Computed values

Formula	Symmetry	Case	Theory	Remark	NQCC of ¹¹⁵In [MHz]	Voronoi spin population of the atom [electrons]
InGaZnO<sub>4</sub>	P2/m	complex formed by a Zn antisite on the Ga site and O-site N (ZnGa–NO), Ga and Zn ordered in rows, charge +1, spin 1/2, on the O site with 2 Ga and 2 Zn at a mean 1.99 Å, about Cs symmetry, nucleus: In with 5 O at 2.10 to 2.17 Å, 4.1 Å from the atom with the most spin, mean of 2 alike	PBEsol on HSE06 geometries	this charge is never the stable one	256	0.001
bixbyite In<sub>2</sub>O<sub>3</sub>	Ia-3	complex formed by In-site Mg and O-site F (MgIn–FO), charge +1, spin 1/2, on the In site with 6 O at a mean 2.18 Å, about C1 symmetry, nucleus: In with 6 O at 2.12 to 2.29 Å, 2.29 Å from the atom with the most spin	DD-PBE0 on HSE06 geometries	-	178	-0.005